HSEsol run on titanium trisulphide (TiS₃) (space group P2₁/m), 2D sheet, 2-layer finished: ionization energy = 5.9 eV
PBE run on Ag₂BiNbO₆ (space group R3) finished: volume = 14 Å³/atom